bismuth iridium oxide Bi6IrO12 (space group R-3), (0001) surface plane by DFT-PBEsol (remark: perhaps lowered by a distortion) => surface formation energy 0.5 J/m^2
Cr2Te3 (dichromium tritelluride) (space group P-31c), (2-1-11) surface plane by DFT-r2SCAN => surface formation energy 0.6 J/m^2
lanthanum nickel zinc silicide La2Ni4ZnSi3 (space group P-4m2), (100) surface plane, no spin by DFT-r2SCAN => surface formation energy 1.4 J/m^2
strontium calcium magnesium phosphide SrCaMgP2 (space group Cmc2_1), (010) surface plane by r2SCAN+rVV10 => surface formation energy 1.1 J/m^2